At the HISS level, monoclinic CdCaH2O2F2 (#6) (remark: doubtful: it includes the strain energy of another functional's geometry) shows an energy of mixing from CaHOF and CdHOF in the Pmn21 structure of -0.792 meV/atom.